Computed values

Fe4Ir, (110) film, about 9 Å thick ({310} on the underlying cubic axes); HSE06; total magnetic moment per atom: 2.6 μB per atom